{"compound": "orthorhombic Sr2CdAsP", "space_group": "Cmc21, #36", "method": "r2SCAN+rVV10", "effective hole mass parallel to a [m0]": 0.22, "effective hole mass parallel to b [m0]": 0.73, "c-axis hole effective mass [m0]": 1.4}
{"compound": "monoclinic C8H12Li2N2O13", "space_group": "P21/m, #11", "method": "r2SCAN+rVV10", "band-gap shift per unit pressure [meV/GPa]": -59.5, "calculated slope of Eg versus the natural logarithm of volume [eV]": 1.27, "calculated volume deformation potential of the minimum direct band gap [eV]": 1.07, "bulk modulus B [GPa]": 21.3}
{"compound": "monoclinic Na2CaPaS4", "space_group": "P2/m, #10", "method": "DFT-r2SCAN", "E_hull [meV per atom]": 13, "cohesion energy [eV per atom]": 4.73, "calculated density [g cm⁻³]": 3.92, "DFT+SOC formation energy [eV per atom]": -1.920}
{"compound": "ScRh2Si2", "space_group": "I4/mmm", "method": "DFT-r2SCAN", "V/N [A^3/atom]": 15.4}
{"compound": "trigonal RbFe(SeO4)2", "space_group": "P321, #150", "method": "r2SCAN+U", "m(Fe) [μB]": 4.06}
{"compound": "AgSn2SbSe4", "space_group": "P2/m", "method": "r2SCAN+rVV10", "mean Ag Bader volume [Å3]": 19.7, "mean Sn Bader volume [Å3]": 22.7, "mean Sb Bader volume [Å3]": 23.1, "mean Se Bader volume [Å3]": 27.7}
{"compound": "tetragonal TaMnRh2", "space_group": "I4/mmm, #139", "method": "DFT-r2SCAN", "intraband plasma frequency [eV]": 1.79, "root-mean-square Fermi velocity [×10⁵ m/s]": 3.08, "figure of merit ρ0λ [×10⁻¹⁶ Ω m²]": 52.5, "minimum plasma frequency [eV]": 1.41, "plasma frequency along the direction where it is highest [eV]": 2.37, "resistivity × MFP along the best axis [×10⁻¹⁶ Ω m²]": 32.2}
{"compound": "orthorhombic Pt2TiIn", "space_group": "Pmmn, #59", "method": "DFT-r2SCAN", "bare Drude plasma energy [eV]": 3.60, "lowest of the three principal unscreened plasma energies [eV]": 3.10, "lowest plasmon energy ħω_pl [eV]": 12.44, "fraction of incident sunlight absorbed by an opaque specimen [%]": 46, "visible light transmittance of a 10 nm film [%]": 24, "bandwidth of hyperbolic dispersion [eV]": 0.00}
{"compound": "hexagonal V4SnSiC2", "space_group": "P-6m2, #187", "method": "DFT-r2SCAN", "reflectivity (450 nm) [%]": 45, "reflectivity (550 nm) [%]": 51, "reflectivity (633 nm) [%]": 51, "reflectivity (650 nm) [%]": 51}
{"compound": "orthorhombic CeCuInS3", "space_group": "Cmcm, #63", "method": "DFT-r2SCAN", "Ce 5d electron count per atom (filled states)": 2.2, "Ce 4f electron count per atom (filled states)": 1.0, "centroid of the occupied Ce 4f PDOS (E_VBM = 0) [eV]": -1.28, "Cu 3d electron count per atom (filled states)": 9.6, "centroid of the occupied Cu 3d PDOS (E_VBM = 0) [eV]": -2.31, "In 5s electron count per atom (filled states)": 1.9}
{"compound": "Zr6CoPd2", "space_group": "P-62m", "method": "DFT-r2SCAN", "Vzz(Co) [×10²¹ V/m²]": 5.81, "quadrupole asymmetry parameter for cobalt": 0.00, "absolute value of the nuclear quadrupole coupling constant of cobalt [MHz]": 59.0, "highest zero-field quadrupole resonance frequency of the Co nuclei [MHz]": 12.7, "Vzz(Pd) [×10²¹ V/m²]": 6.30, "quadrupole asymmetry parameter for palladium": 0.00}
{"compound": "tetragonal Na2SnF6", "space_group": "P42/mnm, #136", "method": "DFT-r2SCAN", "r²SCAN bandgap excluding SOC [eV]": 6.20}
{"compound": "K2MgV2O7", "space_group": "P42/mnm", "method": "r2SCAN shifted to the HSE06 gap", "refractive index at 589 nm (E ⊥ c)": 1.77, "RI at 589 nm (along c)": 1.83}
{"compound": "orthorhombic LiScHfO4", "space_group": "Imma, #74", "method": "DFT-r2SCAN", "r²SCAN bandgap excluding SOC [eV]": 4.30}
{"compound": "Mg14ZnSn", "space_group": "P-6m2", "method": "DFT-r2SCAN", "interband imaginary permittivity ε″ at 3 eV": 3.6, "interband imaginary permittivity ε″ at 5 eV": 0.70}
{"compound": "monoclinic Li3CeNp2Se6", "space_group": "C2/m, #12", "method": "DFT-r2SCAN", "total magnetic moment per atom [Bohr magnetons per atom]": 0.75}